First-principles data

| compound | space group | system | functional | remark | result |
|---|---|---|---|---|---|
| MoPd2 | Immm | - | WC | - | N(E) within ~0.2 eV of EF 0.688 states/eV per atom; mean carrier speed at the Fermi energy 4.580 10⁵ m/s |
| Sn2GePb | I-42d | +0.75% uniaxial strain along [001] | LDA | - | N(E) within ~0.2 eV of EF 0.120 states/eV per atom |
| Hf5Os4Co | P4/mmm | -1.5% biaxial strain in the (001) plane | PBEsol | doubtful | N(E) within ~0.2 eV of EF 0.461 states/eV per atom; E(ε) − E(0) 10.68 meV/atom |
| Mn2Rh3Bi | P-3m1, trigonal | - | PBEsol+SOC | - | N(E) within ~0.2 eV of EF 0.632 states/eV per atom; largest atomic spin magnetic moment 3.736 Bohr magnetons; maximum magnitude of the site-projected orbital moment 0.022 Bohr magnetons |